Calculated properties

- antipolar ZrO2 (orthorhombic, Pbca, No. 61) with cation-site occupancies of 6.25% Al and 6.25% Gd and a compensating O-site vacancy fraction of 3.12%, zero stress, one Zr28Al2Gd2O62 special quasirandom structure (SQS): HSE06 on r2SCAN+rVV10 geometries (remark: not checked against measurements; 4f levels left out) calculated E_gap (counting any defect levels) 5.3 eV
- Y-doped ferroelectric orthorhombic HfO2 (Pca2_1, 12.5% of cation sites) with charge-compensating vacancies on 3.12% of the O sites and the dopants successively filling adjacent cation planes perpendicular to the a axis, σ = 0, Hf28Y4O62 supercell: HSE06 (remark: not checked against measurements) calculated E_gap (counting any defect levels) 5.6 eV